Q: What does r²SCAN give for KYLuF7 (Amm2)?
A: The mean Lu–neighbor distance (7 nearest neighbors) is 2.184 angstrom.

Q: What does HSE give for LuSeO3F (P21/m)?
A: The mean Lu–neighbor distance (7 nearest neighbors) is 2.257 angstrom.